Calculated properties

Compound; Symmetry; Method; Result
C2 Fe2 Y1; Fddd, orthorhombic; r2SCAN; "Y 4d PDOS at E_F (states/eV/Y atom) 0.56; Fe 3d PDOS at E_F (states/eV/Fe atom) 0.99; C 2p PDOS at E_F (states/eV/C atom) 0.17"
O14 P4 V3; P21/c, monoclinic; r²SCAN+U; "V 3d PDOS at E_F (states/eV/V atom) 2.92; P 3p PDOS at E_F (states/eV/P atom) 0.036; O 2p PDOS at E_F (states/eV/O atom) 0.078"
P1 Sb1 Sc4 Te2; P2/m, monoclinic; r2SCAN; "Sc 3d PDOS at E_F (states/eV/Sc atom) 0.87; Sb 5s PDOS at E_F (states/eV/Sb atom) 0.005; Sb 5p PDOS at E_F (states/eV/Sb atom) 0.072; P 3p PDOS at E_F (states/eV/P atom) 0.045; Te 5s PDOS at E_F (states/eV/Te atom) 0.004; Te 5p PDOS at E_F (states/eV/Te atom) 0.083"
Ga1 Ru2 Sc2; Immm, orthorhombic; r2SCAN; "Sc 3d PDOS at E_F (states/eV/Sc atom) 0.37; Ru 4d PDOS at E_F (states/eV/Ru atom) 0.69; Ga 4s PDOS at E_F (states/eV/Ga atom) 0.037; Ga 4p PDOS at E_F (states/eV/Ga atom) 0.30"
Hf1 Ir5 Ta4; P4/mmm, tetragonal; r2SCAN; "Hf 5d PDOS at E_F (states/eV/Hf atom) 0.74; Ta 5d PDOS at E_F (states/eV/Ta atom) 0.91; Ir 5d PDOS at E_F (states/eV/Ir atom) 0.37"
LaFeGa6; P4/mmm; r2SCAN; "La 5d PDOS at E_F (states/eV/La atom) 0.34; La 4f PDOS at E_F (states/eV/La atom) 0.17; Fe 3d PDOS at E_F (states/eV/Fe atom) 0.48; Ga 4s PDOS at E_F (states/eV/Ga atom) 0.053; Ga 4p PDOS at E_F (states/eV/Ga atom) 0.22"
Ti3NbIn2C2; P3m1; r2SCAN; "Ti 3d PDOS at E_F (states/eV/Ti atom) 0.46; Nb 4d PDOS at E_F (states/eV/Nb atom) 0.62; In 5s PDOS at E_F (states/eV/In atom) 0.017; In 5p PDOS at E_F (states/eV/In atom) 0.087; C 2p PDOS at E_F (states/eV/C atom) 0.019"
Sc5Hf5Ge6; Amm2; r2SCAN; "Sc 3d PDOS at E_F (states/eV/Sc atom) 0.63; Hf 5d PDOS at E_F (states/eV/Hf atom) 0.49; Ge 4s PDOS at E_F (states/eV/Ge atom) 0.003; Ge 4p PDOS at E_F (states/eV/Ge atom) 0.052"
Mg1 Zn5; P6/mmm, hexagonal; r2SCAN; Zn 3d PDOS at E_F (states/eV/Zn atom) 0.008
Ag3 Pt1; R-3m, rhombohedral; r2SCAN; "Pt 5d PDOS at E_F (states/eV/Pt atom) 0.59; Ag 4d PDOS at E_F (states/eV/Ag atom) 0.040"
LaCu7Zn5; Imm2; r2SCAN; "La 5d PDOS at E_F (states/eV/La atom) 1.29; La 4f PDOS at E_F (states/eV/La atom) 0.073; Cu 3d PDOS at E_F (states/eV/Cu atom) 0.097; Zn 3d PDOS at E_F (states/eV/Zn atom) 0.011"
Co1 Pd1 Rh2; R3m, rhombohedral; r2SCAN; "Co 3d PDOS at E_F (states/eV/Co atom) 0.53; Rh 4d PDOS at E_F (states/eV/Rh atom) 0.95; Pd 4d PDOS at E_F (states/eV/Pd atom) 1.11"
Cu2 Ga2 Mg1 Y1; P-3m1, trigonal; r2SCAN; "Y 4d PDOS at E_F (states/eV/Y atom) 1.04; Cu 3d PDOS at E_F (states/eV/Cu atom) 0.13; Ga 4s PDOS at E_F (states/eV/Ga atom) 0.026; Ga 4p PDOS at E_F (states/eV/Ga atom) 0.57"
Au1 Bi4 Rh1; P4/mmm, tetragonal; r²SCAN+rVV10; "Rh 4d PDOS at E_F (states/eV/Rh atom) 0.41; Au 5d PDOS at E_F (states/eV/Au atom) 0.066; Bi 6s PDOS at E_F (states/eV/Bi atom) 0.040; Bi 6p PDOS at E_F (states/eV/Bi atom) 0.30"
P2 Sn1; Cmmm, orthorhombic; r2SCAN; "Sn 5s PDOS at E_F (states/eV/Sn atom) 0.18; Sn 5p PDOS at E_F (states/eV/Sn atom) 0.21; P 3p PDOS at E_F (states/eV/P atom) 0.27"
Ba1 O56 P4 W16; C2/m, monoclinic; r²SCAN+U; "Ba 5d PDOS at E_F (states/eV/Ba atom) 0.002; W 5d PDOS at E_F (states/eV/W atom) 0.42; P 3p PDOS at E_F (states/eV/P atom) 0.003; O 2p PDOS at E_F (states/eV/O atom) 0.024"
Cu3 Pd4 Sb1; Pmma, orthorhombic; r2SCAN; "Pd 4d PDOS at E_F (states/eV/Pd atom) 0.23; Cu 3d PDOS at E_F (states/eV/Cu atom) 0.13; Sb 5s PDOS at E_F (states/eV/Sb atom) 0.065; Sb 5p PDOS at E_F (states/eV/Sb atom) 0.50"
Br6 Ca1 Mn1 Na1; P312, trigonal; r²SCAN+U+rVV10; "Ca 3d PDOS at E_F (states/eV/Ca atom) 0.041; Mn 3d PDOS at E_F (states/eV/Mn atom) 1.42; Br 4p PDOS at E_F (states/eV/Br atom) 0.85"
Cr1 Si2 Ta1; Pbam, orthorhombic; r2SCAN; "Ta 5d PDOS at E_F (states/eV/Ta atom) 0.72; Cr 3d PDOS at E_F (states/eV/Cr atom) 1.10; Si 3p PDOS at E_F (states/eV/Si atom) 0.11"
CsCl-type AuCd; -; r2SCAN; "Au 5d PDOS at E_F (states/eV/Au atom) 0.045; Cd 4d PDOS at E_F (states/eV/Cd atom) 0.005"
Al4 Au4 Mg5; I4/m, tetragonal; r2SCAN; "Au 5d PDOS at E_F (states/eV/Au atom) 0.061; Al 3p PDOS at E_F (states/eV/Al atom) 0.35"
Ag1 Ca5 Sn4; P4/mmm, tetragonal; r2SCAN; "Ca 3d PDOS at E_F (states/eV/Ca atom) 0.25; Ag 4d PDOS at E_F (states/eV/Ag atom) 0.018; Sn 5s PDOS at E_F (states/eV/Sn atom) 0.054; Sn 5p PDOS at E_F (states/eV/Sn atom) 0.39"
Li1 Mg2 Tl1; Fm-3m, cubic; r2SCAN; "Tl 6s PDOS at E_F (states/eV/Tl atom) 0.049; Tl 6p PDOS at E_F (states/eV/Tl atom) 0.33"
C2 Ca1 Co1 Ru1; I-4m2, tetragonal; r2SCAN; "Ca 3d PDOS at E_F (states/eV/Ca atom) 0.18; Co 3d PDOS at E_F (states/eV/Co atom) 0.52; Ru 4d PDOS at E_F (states/eV/Ru atom) 0.41; C 2p PDOS at E_F (states/eV/C atom) 0.26"
Ag1 Ba1 Cd2; Cmcm, orthorhombic; r2SCAN; "Ba 5d PDOS at E_F (states/eV/Ba atom) 0.73; Ag 4d PDOS at E_F (states/eV/Ag atom) 0.026; Cd 4d PDOS at E_F (states/eV/Cd atom) 0.004"
Ga1 Ni4 Pt2; P1, triclinic; r2SCAN; "Ni 3d PDOS at E_F (states/eV/Ni atom) 0.87; Pt 5d PDOS at E_F (states/eV/Pt atom) 0.50; Ga 4s PDOS at E_F (states/eV/Ga atom) 0.063; Ga 4p PDOS at E_F (states/eV/Ga atom) 0.22"
C2 Ge1 V4 Zn1; P-6m2, hexagonal; r2SCAN; "V 3d PDOS at E_F (states/eV/V atom) 0.98; Zn 3d PDOS at E_F (states/eV/Zn atom) 0.022; Ge 4s PDOS at E_F (states/eV/Ge atom) 0.009; Ge 4p PDOS at E_F (states/eV/Ge atom) 0.26; C 2p PDOS at E_F (states/eV/C atom) 0.039"
Ho1 In1 Pt2; P63/mmc, hexagonal; r2SCAN; "Ho 5d PDOS at E_F (states/eV/Ho atom) 0.59; Pt 5d PDOS at E_F (states/eV/Pt atom) 0.23; In 5s PDOS at E_F (states/eV/In atom) 0.047; In 5p PDOS at E_F (states/eV/In atom) 0.77"
Rh3 Sc2 Zn1; P-3m1, trigonal; r2SCAN; "Sc 3d PDOS at E_F (states/eV/Sc atom) 0.21; Rh 4d PDOS at E_F (states/eV/Rh atom) 0.15; Zn 3d PDOS at E_F (states/eV/Zn atom) 0.005"
ordered ScPtGa1.5Al0.5; Cm, monoclinic; r2SCAN; "Sc 3d PDOS at E_F (states/eV/Sc atom) 0.66; Pt 5d PDOS at E_F (states/eV/Pt atom) 0.16; Ga 4s PDOS at E_F (states/eV/Ga atom) 0.020; Ga 4p PDOS at E_F (states/eV/Ga atom) 0.23; Al 3p PDOS at E_F (states/eV/Al atom) 0.22"
Ag1 Al2 Zn1; P4mm, tetragonal; r2SCAN; "Ag 4d PDOS at E_F (states/eV/Ag atom) 0.059; Zn 3d PDOS at E_F (states/eV/Zn atom) 0.009; Al 3p PDOS at E_F (states/eV/Al atom) 0.29"
Al1 Li1 Pt2 Sr2; Ibam, orthorhombic; r2SCAN; "Sr 4d PDOS at E_F (states/eV/Sr atom) 0.31; Pt 5d PDOS at E_F (states/eV/Pt atom) 0.12; Al 3p PDOS at E_F (states/eV/Al atom) 0.47"